First-principles data

KMoF4 (P21); DFT-r2SCAN; calculated E_gap 2.90 eV
NaNbO2 (P-6m2); DFT-r2SCAN; calculated E_gap 1.62 eV
Dy2CoTcO6 (P21/c); DFT-HSE06 (remark: 4f levels left out); calculated E_gap 0.87 eV
potassium niobate (KNbO3) (Pm-3m); DFT-r2SCAN; calculated E_gap 1.93 eV
HfBrCl (P21/m); DFT-HSE06; calculated E_gap 1.11 eV
Li5SbS (R3m); DFT-HSE06; calculated E_gap 1.32 eV
Hg11Br4Cl2 (C2/m); DFT-HSE06; calculated E_gap 1.73 eV
Sr3ZnCoO6 (R-3c); DFT-r2SCAN; calculated E_gap 0.64 eV
BiAlO3 (R3m); HSE06+D3; calculated E_gap 4.11 eV
LiBeBO3 (P-6); DFT-HSE06; calculated E_gap 6.12 eV
BaLaMn2O6 (P4/mmm); DFT-r2SCAN; calculated E_gap 0.00 eV
layered perovskite K2MgF4; DFT-HSE06; calculated E_gap 8.83 eV
Tl2PdCl6 (Fm-3m); r2SCAN+rVV10; calculated E_gap 1.01 eV
LiSnF3 (R3m); HSE06+D3; calculated E_gap 4.84 eV
BeClF (P212121); DFT-HSE06; calculated E_gap 8.18 eV
Tl2GeF6 (P-3m1); DFT-HSE06; calculated E_gap 6.25 eV